Simulation summary

Within SG4, As$_{\mathrm{Sb}}$ (q = 0) (site 3 of 4) in Ga$_{5}$Al$_{3}$As$_{4}$Sb$_{4}$ (Cm) (relative to the pure elements, supercell of 32 atoms) (remark: doubtful: it includes the strain energy of another functional's geometry) is found to have a formation energy E$_{f}$ of -0.51 eV.
Within HSE06, O$_{\mathrm{i}}$ (q = 0) in CaMg$_{3}$Bi$_{3}$ (R$\bar{3}$) (simulation box of 28 atoms) is found to have a DOS within ~0.4 eV of E$_{F}$ of 0.253 states/eV per atom.
Within r²SCAN, Cd substituting for Mg (7-fold site) in Ba2Mg6Sn3 (P31m) (1 in 18) is found to have a DOS within ~0.4 eV of E$_{F}$ of 0.329 states/eV per atom.
Within r²SCAN, Ba3Fe2SnO9 (P-3m1) is found to have a magnetic moment of 0.53 μB/atom.